Calculated properties

## Mg$_{3}$Y$_{3}$RhPd$_{2}$ (#189)
r2SCAN+D3(BJ)-ATM results
density of states within about 0.2 eV of the Fermi level: 0.682 states/eV per atom

## PdZrMoSe6 (Cm), sheet, 2 layers
rVV10 results
density of states within about 0.2 eV of the Fermi level: 0.307 states/eV per atom

## BaAg$_{2}$GaGe, (100)-cut slab, about 9 Å thick (on the ordered crystal's own axes), with Cu for the outermost Ag
r2SCAN results
density of states within about 0.2 eV of the Fermi level: 0.432 states/eV per atom

## FeRh$_{2}$Al$_{3}$ (#123)
PBEsol+SOC results
density of states within about 0.2 eV of the Fermi level: 0.564 states/eV per atom